- Mn4P2Zr in P4_2/mnm: r2SCAN volume 13.2 Å³/atom
- LaNa3Pa2Te6 in C2/m: r2SCAN+rVV10 volume 32.5 Å³/atom
- Ag2BaF6Pd in C2/m: r2SCAN volume 16.1 Å³/atom
- Ni3Pd3S8 in R-3m: r2SCAN volume 16.5 Å³/atom